Simulation summary

When cadmium(II) chloride (CdCl2) [P-3m1] is calculated with r2SCAN+rVV10, the energy offset between the first and second valence bands is 0.00 eV.
We ran r²SCAN on CrCoIr2 [Cmcm] and found that its imaginary part of the interband dielectric function at 3 eV is 28 and its imaginary part of the interband dielectric function at 5 eV is 9.4.
We ran r²SCAN on Ca2Au2Ga [Immm] and found that its bulk elastic modulus is 63 GPa.
We ran r2SCAN+rVV10 on ScSb3Te6 [R-3m] and found that its Te 5s-band center vs. VBM (occupied states) is -10.97 eV, its Te 5p orbital occupancy per atom is 4.4 and its Te 5p-band center vs. VBM (occupied states) is -2.46 eV.
When Rb3NbF6 [P-1] is calculated with r²SCAN, the spontaneous magnetization is 0.12 T.
When BaBi6O4(PO4)4 [P-1] is calculated with r2SCAN shifted to the HSE06 gap, the direct absorption onset at α = 1 μm⁻¹ is 5.01 eV, the theoretical absorption threshold measured from the band-gap energy is 0.12 eV, the direct absorption onset at α = 10 μm⁻¹ is 5.25 eV, the direct-transition absorption coefficient α(589 nm) is 0.00 per μm and the maximum theoretical PV efficiency for a 0.5-micrometer-thick absorber (direct absorption only) is 0.0 %.
When Zn4Al5 [I4/mmm] is calculated with r²SCAN, the volume is 15.4 Å3/atom.
When PdAg4Au7 [P-1] is calculated with r²SCAN, the 24 component of the elastic stiffness tensor in Voigt notation is 0.5 GPa, the 25 component of the elastic stiffness tensor in Voigt notation is 11.7 GPa, the 26 component of the elastic stiffness tensor in Voigt notation is -0.2 GPa, the 34 component of the elastic stiffness tensor in Voigt notation is -1.7 GPa, the 35 component of the elastic stiffness tensor in Voigt notation is -1.2 GPa and the 36 component of the elastic stiffness tensor in Voigt notation is -0.6 GPa.
We ran r²SCAN on Y3Ga4Al2 [C2/m] and found that its average Bader volume per Y atom is 17.1 Å3, its average Bader volume per Ga atom is 27.4 Å3 and its average Bader volume per Al atom is 15.0 Å3.
We ran r²SCAN on Sc2ZrZn3 [P4/mmm] and found that its mean Zr spin magnetic moment including the spin polarization it induces is 0.54 μ_B.
When LaRhZn2 [Cmcm] is calculated with r²SCAN, the average Bader volume per La atom is 22.1 Å3, the average Bader volume per Rh atom is 21.3 Å3 and the average Bader volume per Zn atom is 17.5 Å3.
We ran r²SCAN on GaHfSbO6 [P42nm] and found that its rigidity modulus is 107 GPa, its E-modulus is 276 GPa, its Poisson's ratio is 0.29, its theoretical density is 7.55 g/cm3, its bulk modulus (K) is 213 GPa and its A^U is 1.2.
We ran r2SCAN+rVV10 on KTlPuBr6 [P-31c] and found that its mh (∥ ab) is 1.2 m_e and its c-axis hole effective mass is 1.4 m_e.
We ran r²SCAN on La3Mn4Si4 [I-43m] and found that its first-neighbor distance r(Mn–Si) is 2.42 angstrom and its first-neighbor distance r(La–Si) is 3.15 angstrom.
We ran r2SCAN+U+rVV10 on HgMnBr4 [R-3m] and found that its magnetic moment is 0.83 Bohr magnetons per atom.
When LiI [P63mc] is calculated with r2SCAN+rVV10, the I 5p orbital occupancy per atom is 5.7 and the I 5p-band center vs. VBM (occupied states) is -1.01 eV.
We ran r2SCAN+U on Sr4MgFe3O12 [Im-3m] and found that its first-neighbor distance r(Fe–O) is 1.82 angstrom, its first-neighbor distance r(Mg–O) is 2.04 angstrom and its first-neighbor distance r(Sr–O) is 2.73 angstrom.
When Sc8As4PS3 [R-3m] is calculated with r²SCAN, the P 3p orbital occupancy per atom is 4.1, the phosphorus 3p band centre (filled states only, Fermi level at zero) is -3.48 eV, the S 3p orbital occupancy per atom is 4.8 and the sulfur 3p band centre (filled states only, Fermi level at zero) is -5.27 eV.
When MgPd3Al6 [P21/m] is calculated with r²SCAN, the real dielectric function ε1(633 nm) is -1.8 and the imaginary dielectric function ε2(633 nm) is 23.
We ran r²SCAN on Nb3Mo [P4/mmm] and found that its resistivity × MFP, worst axis is 4.95 ×10⁻¹⁶ Ω m².
We ran r²SCAN on EuRh(PO4)2 [C2/m] and found that its spontaneous magnetization is 0.025 T and its spin polarization ratio at the Fermi level is -26 %.
When MgCoNi [Amm2] is calculated with r²SCAN, the volume is 13.0 Å3/atom.
We ran r²SCAN on Zr4GaGe7 [I-4m2] and found that its rigidity modulus is 82.5 GPa, its E-modulus is 201 GPa, its Poisson's ratio is 0.22, its theoretical density is 7.20 g/cm3, its bulk modulus (K) is 116 GPa and its A^U is 0.21.
We ran r2SCAN+U on LaCoTeO6 [P312] and found that its absolute value of eQV_zz/h at the cobalt nucleus is 4.89 MHz, its highest pure quadrupole resonance frequency of cobalt is 1.05 MHz, its principal EFG component Vzz at the Te site is 3.82 ×10²¹ V/m², its asymmetry parameter of the electric field gradient at Te is 0.00, its principal EFG component Vzz at the O site is -9.36 ×10²¹ V/m² and its asymmetry parameter of the electric field gradient at O is 0.95.